First-principles data

Ca substituting for La in Ba3La4O9 (space group R3, No. 146) was studied in r²SCAN, against HSE06's band edges, where its defect donor level below the conduction band edge equals 3.64 eV, its ionisation energy of the defect's deepest level with respect to the closer band edge equals 0.73 eV and its acceptor level above the VBM equals 0.73 eV.
Within r²SCAN, against HSE06's band edges, interstitial Co in Sr2AlNbO6 (space group Fm-3m) is found to have a defect donor level below the conduction band edge of 0.84 eV and an ionisation energy of the defect's deepest level with respect to the closer band edge of 2.01 eV.
Within r²SCAN, against HSE06's band edges, H in an interstitial position in Y3Zr4O12F (space group R3, No. 146) is found to have a defect donor level below the conduction band edge of 2.00 eV, an acceptor level above the VBM of 3.89 eV, an ionisation energy of the defect's deepest level with respect to the closer band edge of 2.00 eV and an E_f(H_i⁺) at the VBM referenced to H2(g) of -1.99 eV.
N substituting for O in Ag2Te4O11 (space group P-1, No. 2) was studied in r²SCAN, against HSE06's band edges, where its defect donor level below the conduction band edge equals 2.46 eV, its acceptor level above the VBM equals 1.32 eV and its ionisation energy of the defect's deepest level with respect to the closer band edge equals 1.32 eV.
Within r²SCAN, against HSE06's band edges, Cr substituting for Sc in Sc2MoO6 (space group P42/mnm, No. 136) is found to have a defect donor level below the conduction band edge of 1.60 eV, an ionisation energy of the defect's deepest level with respect to the closer band edge of 1.48 eV and an acceptor level above the VBM of 2.65 eV.
H in an interstitial position in SnNb2O6 (space group C2/c, No. 15) was studied in r²SCAN, against HSE06's band edges, where its defect donor level below the conduction band edge equals 0.23 eV, its acceptor level above the VBM equals 2.30 eV, its ionisation energy of the defect's deepest level with respect to the closer band edge equals 0.23 eV and its formation energy of H_i⁺ at the VBM equals -0.51 eV.
Within r²SCAN, against HSE06's band edges, C substituting for N in chalcopyrite BeSiN2 is found to have a defect donor level below the conduction band edge of 3.91 eV, a dopant acceptor level above the VBM of 2.31 eV and an ionisation energy of the defect's deepest level with respect to the closer band edge of 2.31 eV.
Within r²SCAN, against HSE06's band edges, H in an interstitial position in Mg7Zn4RuF24 (space group Pmmm, No. 47) is found to have a defect donor level below the conduction band edge of 3.18 eV, an acceptor level above the VBM of 1.59 eV, an ionisation energy of the defect's deepest level with respect to the closer band edge of 1.59 eV and a formation energy of H_i⁺ at the VBM of 1.47 eV.
Within a hydrogen-like model (on r²SCAN+rVV10's band mass), H in an interstitial position in ordered BeGe0.5Si0.5P2 (space group I-42m, No. 121) (remark: a hydrogen-like estimate) is found to have a defect donor level below the conduction band edge of 0.04 eV and an ionisation energy of the defect's deepest level with respect to the closer band edge of 0.04 eV.
H in an interstitial position in ZnGa6Ge2S14 (space group C2, No. 5) was studied in r²SCAN, against HSE06's band edges, where its defect donor level below the conduction band edge equals 0.79 eV, its ionisation energy of the defect's deepest level with respect to the closer band edge equals 0.79 eV and its formation energy of H_i⁺ at the VBM equals -0.55 eV.
Within r²SCAN, against HSE06's band edges, interstitial Cu in YBeAlO4 (space group Pnma) is found to have a defect donor level below the conduction band edge of 1.39 eV, an acceptor level above the VBM of 5.22 eV and an ionisation energy of the defect's deepest level with respect to the closer band edge of 2.03 eV.
Within a hydrogen-like model (on r²SCAN's band mass), Si substituting for Ga in beta-GaN (remark: a hydrogen-like estimate) is found to have a defect donor level below the conduction band edge of 0.03 eV and an ionisation energy of the defect's deepest level with respect to the closer band edge of 0.03 eV.
Within r²SCAN, against HSE06's band edges, P on S's site in Li2Ba3Cu2MgGe2SiS12 (space group P1) is found to have a defect donor level below the conduction band edge of 2.84 eV, an acceptor level above the VBM of 1.18 eV, an ionisation energy of the defect's deepest level with respect to the closer band edge of 1.18 eV and a classical capture barrier height in the configuration coordinate diagram of 2.30 eV.
H in an interstitial position in ordered Ga0.5Al0.5Te (space group R3m, No. 160) was studied in r²SCAN+rVV10, against HSE06's band edges, where its defect donor level below the conduction band edge equals 1.08 eV, its acceptor level above the VBM equals 0.20 eV, its ionisation energy of the defect's deepest level with respect to the closer band edge equals 0.20 eV and its formation energy of H_i⁺ at the VBM equals 1.14 eV.
H in an interstitial position in AgCuBeSiTe4 (space group Pc, No. 7) was studied in r²SCAN, against HSE06's band edges, where its defect donor level below the conduction band edge equals 1.14 eV, its ionisation energy of the defect's deepest level with respect to the closer band edge equals 0.51 eV, its acceptor level above the VBM equals 0.51 eV and its formation energy of H_i⁺ at the VBM equals 1.26 eV.
S substituting for Cl in NaAgPdCl4 (space group Pcca, No. 54) was studied in r²SCAN+rVV10, against HSE06's band edges, where its defect donor level below the conduction band edge equals 1.77 eV, its dopant acceptor level above the VBM equals 1.38 eV and its ionisation energy of the defect's deepest level with respect to the closer band edge equals 1.19 eV.